DFT results

HSE run on monoclinic hafnium dioxide [P21/c], complex formed by substitutional yttrium on the hafnium site and substitutional tantalum on the hafnium site, charge -1, spin 1/2, about C1 symmetry, nucleus: Hf with 7 O at 2.01 to 2.28 Å, 3.4 Å from the atom with the most spin (remark: hardly checked against measurements for such a metal; the isotropic part lacks core polarization) finished: isotropic hyperfine coupling constant of ¹⁷⁷Hf = 4.67 MHz, ¹⁷⁷Hf anisotropic hyperfine parameter b (A∥ = a + 2b) = 0.58 MHz